DFT results

According to LAK on r²SCAN geometries, an O atom (bonded to 3 In and 1 Zn; 2.78 Å from the defect) at an O vacancy holding one H (charge -1; as H on metal; the missing O was bonded to 3 In; nearest metals In at 1.9 Å, In at 2.0 Å, In at 2.2 Å, Zn at 3.0 Å and In at 3.1 Å) in amorphous InGaZnO4 (remark: such values missed their lab check; a learned potential made the glass; it may ionize in a larger cell; metals trap two of the electrons, and in HSE06 such forms are almost never as stable as charge +1; the sign means little, as η is near 1) has a quadrupole coupling C_Q of ¹⁷O of 1.69 MHz.